[DD-RSH-CAM] Ba2ZnWO6 (Fm-3m), +3.6% biaxial strain in the (110) plane, other dimensions held: computed minimum direct band gap = 5.532 eV